The neutral C interstitial in rhombohedral ZrNb2N3 (R32) (48-atom supercell, referenced to the pure elements) was studied in MACE-MPA-0 (machine-learned potential), where its formation energy equals 4.11 eV.